Calculated properties

Calculations on cation-deficient wurtzite AlN with 2.08% of cation sites vacant to compensate O on 6.25% of anion sites ((0001) thin film biaxially strained by 0%, Al$_{47}$N$_{45}$O$_{3}$ simulation cell) with r2SCAN+rVV10 yield a mean in-plane stress (positive if tensile) of -0.1 GPa. With r2SCAN+rVV10, we obtain for P21/c Hf$_{0.5}$Zr$_{0.5}$O$_{2}$ with 3.12% of the cations replaced by Be, charge-balanced by O vacancies at 1.56% site concentration (polar-phase (111) in-plane lattice, ε$_{∥}$ = -2%, this phase in its lowest-energy epitaxial orientation, single quasirandom Zr$_{16}$Hf$_{15}$BeO$_{63}$ supercell) (remark: the monoclinic phase is strongly distorted) a mean in-plane stress (positive if tensile) of -1.9 GPa.